First-principles data

Within SCAN, YAl3PN3 (No. 8) (remark: doubtful: it includes the strain energy of another functional's geometry) is found to have a mixing enthalpy with respect to Cm YAl3N4 and Cm YAl3P4 of -59.83 meV/atom. Within SCAN, YAl3P2N2 (No. 8) (remark: doubtful: it includes the strain energy of another functional's geometry) is found to have a mixing enthalpy with respect to Cm YAl3N4 and Cm YAl3P4 of 47.05 meV/atom.